InAs, slab model of the (110) surface, about 11 Å thick, with nitrogen in place of the outermost arsenic by DFT-PBEsol → vacuum work function 4.57 eV
CoNiGeSi in P21, monoclinic, (1 0 0) surface, 4.5 Å slab by DFT-PBEsol → vacuum work function 4.68 eV
Zr3Si2, slab model of the (100) surface, about 11 Å thick, with arsenic in place of the outermost silicon by DFT-PBE → vacuum work function 3.69 eV
TiNiSi2 in Pmn21, (100) surface, 7.6 Å film by DFT-PBE → vacuum work function 4.29 eV
GaAlSb2 in R3m, rhombohedral, (11-20) surface, 6.5 Å slab by DFT-PBE → vacuum work function 4.73 eV
Ti in Fm-3m, cubic, (0 0 1) surface, 12.2 Å slab by DFT-r2SCAN → vacuum work function 4.08 eV; vs expt.: Ti (P63/mmc): work function = 4.3 eV (approximate value)
ε-Cu3Sn in Pmmn, orthorhombic, (1 0 0) surface, 4.3 Å slab by DFT (LDA) → vacuum work function 4.74 eV
Sc3Al, slab model of the (111) surface, approximately 10 Å thick by DFT-PBEsol → vacuum work function 3.79 eV
hcp Ir in P63/mmc, hexagonal, (11-20) surface, 5.5 Å slab by DFT (LDA) → vacuum work function 5.32 eV; vs expt.: Ir (Fm-3m): work function = 5.67 eV (one particular crystal face)
Ta3WMo2 in Amm2, orthorhombic, (0 1 0) surface, 8.0 Å slab by DFT-r2SCAN → vacuum work function 3.88 eV
Ti2CN in R-3m, (10-10) surface, 3.5 Å film by DFT-r2SCAN → vacuum work function 3.13 eV
LaCo2Ge in R-3m, (11-20) surface, 8.1 Å film by DFT-r2SCAN → vacuum work function 3.38 eV
AuAg in R-3m, rhombohedral, (10-10) surface, 6.8 Å slab by DFT-PBEsol → vacuum work function 4.71 eV
D019 Ti3In in P63/mmc, (0001) surface, 9.5 Å film by revPBE → vacuum work function 3.75 eV
FeSb2, slab model of the (010) surface, about 10 Å thick, with arsenic in place of the outermost antimony by revPBE → vacuum work function 4.64 eV
anti-Ruddlesden–Popper Ca4Bi2O, (1 0 0) surface, 11.8 Å slab by DFT-PBEsol → vacuum work function 3.24 eV
Nb2CN in P3m1, trigonal, (11-20) surface, 6.5 Å slab by DFT-PBEsol → vacuum work function 3.82 eV
MoAlB MAB phase in Cmcm, (001) surface, 4.6 Å film by DFT-r2SCAN → vacuum work function 4.32 eV
AcH2 in Fm-3m, cubic, (1 1 1) surface, 13.5 Å slab by DFT-r2SCAN → vacuum work function 2.23 eV
epsilon-TaN in P-62m, hexagonal, (10-10) surface, 16.6 Å slab by DFT-PBE → vacuum work function 4.38 eV; vs expt.: TaN (phase not stated): work function = 4.3 eV (film, approximate, gate metal)
WMoO6 in Amm2, orthorhombic, isolated sheet, N = 2 layers by rev-vdW-DF2 (remark: doubtful) → vacuum work function 8.91 eV
SnSeTe, I_Se defect in a sheet, 8.33% I substitution by DFT-PBEsol (remark: doubtful) → vacuum work function 5.30 eV
La2NiS4 in I4/mmm, tetragonal, (1 0 0) surface, 9.4 Å slab by DFT-PBE → vacuum work function 5.12 eV
MnP-type WP in Pnma, (001) surface, 9.3 Å film by DFT-PBEsol → vacuum work function 4.89 eV
CaN2 in I4/mmm, tetragonal, (1 0 0) surface, 5.3 Å slab by DFT-PBEsol → vacuum work function 2.59 eV
CaSb2 in P21/m, monoclinic, (0 1 0) surface, 8.6 Å slab by PW91 → vacuum work function 3.86 eV
Hf4TiN5 in I4/mmm, tetragonal, (1 1 0) surface, 8.9 Å slab by DFT-PBEsol → vacuum work function 2.25 eV
WSn2 in P6222, hexagonal, (0001) surface, 12.5 Å slab by DFT-HSE06 → vacuum work function 4.20 eV
Cu3Au-type Pd3Sn, (1 1 1) surface, 6.9 Å slab by DFT-PBE → vacuum work function 4.75 eV
VPBr in P63mc, sheet, 2 layers by r2SCAN+rVV10 (remark: doubtful) → vacuum work function 5.45 eV
CoWP in Pnma, orthorhombic, (0 0 1) surface, 10.0 Å slab by r2SCAN+rVV10 → vacuum work function 4.39 eV
In2Ga3N2As3 in Imm2, orthorhombic, (1 0 0) surface, 3.9 Å slab by DFT (LDA) → vacuum work function 4.68 eV